DFT results

Within r2SCAN+rVV10, the band of the O-H stretch of hydrogen-bonded OH bonded to Si (the highest in wavenumber of 3 such; one mode per cell) at the reacting site after the step O-H* + Hf(NEtMe)4 → O-Hf(NEtMe)3* + HNEtMe on amorphous SiO2 with 4.1 OH per nm² (1.5 nm² cell) (remark: such values missed their lab check in r2SCAN+rVV10; one small patch, and a learned potential made the glass; the product may have lower forms; rough for a hydrogen-bonded group) is found to have an anharmonic wavenumber (Morse estimate) of 3196 cm-1.